HISS + one-dimensional multiphonon theory with HSE06 coupling run on zinc-blende ZnS, v_S center, net spin 0 μB at charge 0 and 1 μB at charge -1 (remark: other routes probably dominate; such values missed their lab check badly, and real capture can be far faster) finished: direct multiphonon capture cross-section at 300 K (electron capture at charge 0) = 1.3e-18 cm²
DD-r2SCAN + one-dimensional multiphonon theory with HSE06 coupling run on HfZrO4 [Pc], W on Hf's site next to interstitial H, net spin 1 μB at charge +2 and 2 μB at charge +1, in a metastable form at charge +1 (remark: the pair isn't bound at some charges; other routes probably dominate; such values missed their lab check badly, and real capture can be far faster) finished: direct multiphonon capture cross-section at 300 K (electron capture at charge +2) = 1.6e-21 cm²
HSE06 + one-dimensional multiphonon theory run on wurtzite GaN [P63mc], P on N's site next to interstitial F, net spin 1 μB at charge 0 and 0 μB at charge -1 (remark: one charge is never the lowest (negative U); such values missed their lab check badly, and real capture can be far faster) finished: direct multiphonon capture cross-section at 300 K (electron capture at charge 0) = 2.2e-18 cm², direct multiphonon capture cross-section at 150 K (electron capture at charge 0) = 6.4e-19 cm², direct multiphonon capture cross-section at 450 K (electron capture at charge 0) = 6.2e-18 cm², direct multiphonon capture coefficient at 300 K (electron capture at charge 0) = 5.8e-11 cm³/s, activation energy of the capture cross-section near 300 K (electron capture at charge 0) = 0.06 eV
r2SCAN + one-dimensional multiphonon theory with HSE06 coupling run on anatase TiO2 [I4_1/amd, no. 141], Fe_Ti center, net spin 4 μB at charge 0 and 5 μB at charge -1 (remark: the carrier changes its orbital on the way; the host also self-traps holes; from an extrapolated curve; other routes probably dominate; such values missed their lab check badly, and real capture can be far faster) finished: direct multiphonon capture cross-section at 300 K (hole capture at charge -1) = 5.6e-17 cm²